Calculated properties

r2SCAN+U run on TlU(AsO₄)₂ [P3̄m1] finished: me* (DOS) = 4.5 m₀, effective DOS Nc (T = 300 K) = 2.4e+20 cm⁻³, energy separation to the next conduction band of the same spin = 0.27 eV, energy distance to the bottom of the conduction band of opposite spin = 0.48 eV, density of states effective mass of holes = 21 m₀, effective density of states in the valence band at room temperature = 2.4e+21 cm⁻³
r2SCAN+rVV10 run on RbTlI₂ [P4/mmm] finished: me* (DOS) = 0.25 m₀, effective DOS Nc (T = 300 K) = 3.2e+18 cm⁻³, energy separation to the next conduction band = 0.75 eV, hole effective mass mp* = 0.96 m₀, density of states effective mass of holes = 2.6 m₀, effective density of states in the valence band at room temperature = 1.1e+20 cm⁻³
DFT (r2SCAN) run on LiNbO₃ [P4mm] finished: me* (DOS) = 1.6 m₀, effective DOS Nc (T = 300 K) = 4.9e+19 cm⁻³, energy separation to the next conduction band = 1.98 eV, hole effective mass mp* = 1.7 m₀, density of states effective mass of holes = 8.1 m₀, effective density of states in the valence band at room temperature = 5.8e+20 cm⁻³
DFT (r2SCAN) run on CsBaSiO₃(OH) [P2₁] finished: me* (DOS) = 0.50 m₀, effective DOS Nc (T = 300 K) = 9e+18 cm⁻³, energy separation to the next conduction band = 1.20 eV, hole effective mass mp* = 13 m₀, density of states effective mass of holes = 14 m₀, effective density of states in the valence band at room temperature = 1.4e+21 cm⁻³
r2SCAN+rVV10 run on NaYIn₂Br₆ [R3] finished: me* (DOS) = 1.1 m₀, effective DOS Nc (T = 300 K) = 3.1e+19 cm⁻³, energy separation to the next conduction band = 0.28 eV, hole effective mass mp* = 3.1 m₀, density of states effective mass of holes = 4.1 m₀, effective density of states in the valence band at room temperature = 2.1e+20 cm⁻³
r2SCAN+rVV10 run on C₁₈H₁₈SiSn [P1̄] finished: me* (DOS) = 4.1 m₀, effective DOS Nc (T = 300 K) = 2.1e+20 cm⁻³, energy separation to the next conduction band = 0.00 eV, hole effective mass mp* = 10 m₀, density of states effective mass of holes = 11 m₀, effective density of states in the valence band at room temperature = 9.3e+20 cm⁻³
r2SCAN+rVV10 run on C₃H₁₂Ag₂Br₂N₆S₃ [P2/c] finished: me* (DOS) = 0.80 m₀, effective DOS Nc (T = 300 K) = 1.8e+19 cm⁻³, energy separation to the next conduction band = 0.12 eV, hole effective mass mp* = 1.9 m₀, density of states effective mass of holes = 2.9 m₀, effective density of states in the valence band at room temperature = 1.2e+20 cm⁻³
DFT (r2SCAN) run on RbBeH₃ [P2₁/c] finished: me* (DOS) = 2.0 m₀, effective DOS Nc (T = 300 K) = 6.9e+19 cm⁻³, energy separation to the next conduction band = 0.09 eV, hole effective mass mp* = 1.4 m₀, density of states effective mass of holes = 1.5 m₀, effective density of states in the valence band at room temperature = 4.6e+19 cm⁻³
DFT (r2SCAN) run on Na2SeF6 [P-31m] finished: me* (DOS) = 1.7 m₀, effective DOS Nc (T = 300 K) = 5.6e+19 cm⁻³, energy separation to the next conduction band = 0.54 eV, hole effective mass mp* = 4.2 m₀, density of states effective mass of holes = 5.7 m₀, effective density of states in the valence band at room temperature = 3.4e+20 cm⁻³
r2SCAN+rVV10 run on RbTeS₃ [P1̄] finished: me* (DOS) = 1.2 m₀, effective DOS Nc (T = 300 K) = 3.3e+19 cm⁻³, energy separation to the next conduction band = 0.28 eV, hole effective mass mp* = 3.6 m₀, density of states effective mass of holes = 7.3 m₀, effective density of states in the valence band at room temperature = 4.9e+20 cm⁻³
r2SCAN+rVV10 run on Na₂Pb₃UTe₆ [C2/m] finished: me* (DOS) = 10 m₀, effective DOS Nc (T = 300 K) = 8e+20 cm⁻³, energy separation to the next conduction band of the same spin = 0.03 eV, hole effective mass mp* = 0.56 m₀, density of states effective mass of holes = 0.52 m₀, effective density of states in the valence band at room temperature = 9.4e+18 cm⁻³
r2SCAN+rVV10 run on Cs₂KScSb₂ [Ibam] finished: me* (DOS) = 6.7 m₀, effective DOS Nc (T = 300 K) = 4.4e+20 cm⁻³, energy separation to the next conduction band = 0.00 eV, hole effective mass mp* = 1.0 m₀, density of states effective mass of holes = 2.4 m₀, effective density of states in the valence band at room temperature = 9.4e+19 cm⁻³
r2SCAN+U run on Ti₂VO₅(OH) [P2₁/c] finished: me* (DOS) = 4.0 m₀, effective DOS Nc (T = 300 K) = 2e+20 cm⁻³, energy separation to the next conduction band of the same spin = 0.00 eV, energy distance to the bottom of the conduction band of opposite spin = 0.29 eV, hole effective mass mp* = 12 m₀, density of states effective mass of holes = 4.7 m₀
DFT (r2SCAN) run on Ce₃CuSiS₇ [P6₃] finished: me* (DOS) = 5.0 m₀, effective DOS Nc (T = 300 K) = 2.8e+20 cm⁻³, energy separation to the next conduction band of the same spin = 0.00 eV, energy distance to the bottom of the conduction band of opposite spin = 0.26 eV, density of states effective mass of holes = 25 m₀, effective density of states in the valence band at room temperature = 3.2e+21 cm⁻³
DFT (r2SCAN) run on Li₂CuSb [F4̄3m] finished: me* (DOS) = 1.1 m₀, effective DOS Nc (T = 300 K) = 2.9e+19 cm⁻³, energy separation to the next conduction band = 0.55 eV, hole effective mass mp* = 0.21 m₀, density of states effective mass of holes = 1.0 m₀, effective density of states in the valence band at room temperature = 2.5e+19 cm⁻³
DFT (r2SCAN) run on EuZrF₇ [P2₁] finished: me* (DOS) = 14 m₀, effective DOS Nc (T = 300 K) = 1.3e+21 cm⁻³, energy separation to the next conduction band of the same spin = 0.00 eV, energy distance to the bottom of the conduction band of opposite spin = 3.73 eV, density of states effective mass of holes = 25 m₀, effective density of states in the valence band at room temperature = 3.1e+21 cm⁻³
r2SCAN+rVV10 run on NpO₂(SeO₃) [P2₁/m] finished: me* (DOS) = 25 m₀, effective DOS Nc (T = 300 K) = 3.1e+21 cm⁻³, energy separation to the next conduction band of the same spin = 0.00 eV, density of states effective mass of holes = 29 m₀, effective density of states in the valence band at room temperature = 4e+21 cm⁻³, E(VB) − E(VB−1) in the spin channel of the valence-band maximum = 0.00 eV
r2SCAN+rVV10 run on C4H12Cl2CuN20 [P4nc] finished: me* (DOS) = 14 m₀, effective DOS Nc (T = 300 K) = 1.3e+21 cm⁻³, energy separation to the next conduction band of the same spin = 0.00 eV, energy distance to the bottom of the conduction band of opposite spin = 2.03 eV, hole effective mass mp* = 1.5 m₀, density of states effective mass of holes = 5.9 m₀
r2SCAN+rVV10 run on SrGdCuTe3 [Cmcm] finished: me* (DOS) = 0.86 m₀, effective DOS Nc (T = 300 K) = 2e+19 cm⁻³, energy separation to the next conduction band of the same spin = 0.43 eV, hole effective mass mp* = 0.64 m₀, density of states effective mass of holes = 1.0 m₀, effective density of states in the valence band at room temperature = 2.6e+19 cm⁻³
r2SCAN+U run on CsUO₃ [Pm3̄m] finished: me* (DOS) = 3.8 m₀, effective DOS Nc (T = 300 K) = 1.9e+20 cm⁻³, energy separation to the next conduction band of the same spin = 0.00 eV, density of states effective mass of holes = 50 m₀, effective density of states in the valence band at room temperature = 8.9e+21 cm⁻³, E(VB) − E(VB−1) in the spin channel of the valence-band maximum = 0.57 eV
r2SCAN+rVV10 run on Cs₃Bi₂Br₆Cl₃ [P3̄m1] finished: me* (DOS) = 0.45 m₀, effective DOS Nc (T = 300 K) = 7.5e+18 cm⁻³, energy separation to the next conduction band = 0.47 eV, hole effective mass mp* = 1.2 m₀, density of states effective mass of holes = 3.1 m₀, effective density of states in the valence band at room temperature = 1.4e+20 cm⁻³
r2SCAN+rVV10 run on C2H6Cl3O2Ta [P-1] finished: me* (DOS) = 16 m₀, effective DOS Nc (T = 300 K) = 1.7e+21 cm⁻³, energy separation to the next conduction band = 0.00 eV, hole effective mass mp* = 15 m₀, density of states effective mass of holes = 9.0 m₀, effective density of states in the valence band at room temperature = 6.7e+20 cm⁻³
r2SCAN+rVV10 run on CdSnAsP [I2₁2₁2₁] finished: me* (DOS) = 0.041 m₀, effective DOS Nc (T = 300 K) = 2.1e+17 cm⁻³, energy separation to the next conduction band = 1.15 eV, hole effective mass mp* = 0.36 m₀, density of states effective mass of holes = 0.50 m₀, effective density of states in the valence band at room temperature = 8.9e+18 cm⁻³
DFT (r2SCAN) run on Hf₂ZrNi₄Bi₄ [I4̄2m] finished: me* (DOS) = 1.2 m₀, effective DOS Nc (T = 300 K) = 3.5e+19 cm⁻³, energy separation to the next conduction band = 0.01 eV, hole effective mass mp* = 0.64 m₀, density of states effective mass of holes = 1.9 m₀, effective density of states in the valence band at room temperature = 6.4e+19 cm⁻³